First-principles data

When the reaction Cu(SCH3)* + Cl* + CH3SH(g) → Cu(SCH3)2* + HCl(g) at a top Cu atom (originally bonded to 4 Cl) on (001) facet of CuCl₂ (1.67 nm² cell) is calculated with rev-vdW-DF2//r2SCAN+rVV10 (remark: not checked against measurements; a lower magnetic state may exist; its electronic state is in doubt), the reaction energy of ligand uptake is -0.34 eV.
We ran HSE06-D3(BJ)//r2SCAN+rVV10 on the reaction Al* + NH3(g) → Al(NH3)* at a top Al atom (originally bonded to 5 F) on amorphous-state AlF₃ (1.39 nm² cell) (remark: not checked against measurements; a state may be metastable; one site of one small amorphous model) and found that its reaction energy of ligand uptake is -1.35 eV.
We ran HSE06-D3(BJ)//r2SCAN+rVV10 on the reaction Ga(Me2amd)2* + F* + H(Me2amd)(g) → Ga(Me2amd)3* + HF(g) (Me2amd = N,N'-dimethylacetamidinate) at a top Ga atom (originally bonded to 5 F) on amorphous-state GaF₃ (1.39 nm² cell) (remark: not checked against measurements; a state may be metastable; crowded by its periodic images; one site of one small amorphous model) and found that its reaction energy of ligand uptake is 0.26 eV.
When the reaction Hf* + F* + NH3(g) → Hf(NH2)* + HF(g) at a top Hf atom (originally bonded to 6 F; already out on the surface, 6.3 Å from its lattice site) on fluorinated (1̄11)-oriented slab of monoclinic HfO₂ with 18.3 × 10¹⁴ fluorine atoms per cm² (in a rebuilt form of the surface, 1.31 nm² cell) is calculated with rev-vdW-DF2//r2SCAN+rVV10 (remark: not checked against measurements; the surface has many rebuilt forms, and lower ones may exist; the surface is metastable, as it has a lower form), the reaction energy of ligand uptake is 0.85 eV.